DFT results

With DFT-r2SCAN, we obtain for neutral Ni on the Cu site (next to 8 Al, 3 Cu and 3 Ni) in orthorhombic Al6 Co1 Cu3 Ni2 in No. 65 (supercell of 24 atoms) a density of states within about 0.4 eV of the Fermi level of 0.300 states/eV per atom, a spin polarisation near the Fermi level of -9.30 %, a net spin moment of the cell of 1.936 μB and a largest spin moment on one atom of 1.032 μB.

Calculations on Hf-site Zr (8-fold site) in hexagonal Hf5 In3 in No. 193 (1 of 20 replaced) with BLYP yield a density of states within about 0.4 eV of the Fermi level of 0.897 states/eV per atom.

Calculations on a neutral N vacancy (next to 1 Hf and 5 Ti) in HfTi4NbN6 in Pm (24-atom cell) with TASK yield a density of states within about 0.4 eV of the Fermi level of 0.370 states/eV per atom.

With HISS, we obtain for a neutral Sr-on-La antisite in Sr2Ca4La in P3m1 (28-atom cell) a density of states within about 0.4 eV of the Fermi level of 1.037 states/eV per atom.

With optB86b-vdW, we obtain for monoclinic Ag6 Mg5 Y1 in No. 10 a density of states within about 0.4 eV of the Fermi level of 0.352 states/eV per atom.

Calculations on Al-site Zn in CaF2-type platinum dialuminide (1 of 16 replaced) with DFT-PBEsol yield a density of states within about 0.4 eV of the Fermi level of 0.391 states/eV per atom.

Calculations on Cu-site Li in tetragonal Cu2 La1 O4 Sb2 Se2 in No. 139 (1 of 8 replaced) with rVV10 yield a density of states within about 0.4 eV of the Fermi level of 0.308 states/eV per atom.

Calculations on cubic Al4 Ca1 Mg1 in No. 216 with HISS+SOC yield a density of states within about 0.4 eV of the Fermi level of 0.381 states/eV per atom.